Calculated properties

compound  space group  functional  result
La-Co-Zn compound La3Co2Zn3  Cmcm, #63  DFT (r2SCAN)  Bader volume averaged over La sites 24.7 Å^3; Bader volume averaged over Co sites 19.1 Å^3; Bader volume averaged over Zn sites 21.3 Å^3
Ba3WO5I2  Cmcm  DFT (r2SCAN)  Bader volume averaged over Ba sites 26.6 Å^3; Bader volume averaged over W sites 10.3 Å^3; Bader volume averaged over O sites 16.5 Å^3; Bader volume averaged over I sites 47.9 Å^3